DFT results

We ran PBE on Mn substituting for Li in ferroelectric LiNbO3 (R3c) (25% Mn) (remark: doubtful: the moment doesn't fit the electron count, so bands are partly filled on this k-mesh) and found that its M_tot per cell is 4.214 μB and its maximum local spin moment is 3.935 μB.
We ran PBEsol on a (11-20) slab of AlIn2NSb2 (P3m1) (8.3 Å film) and found that its surface formation energy is 0.20 J/m².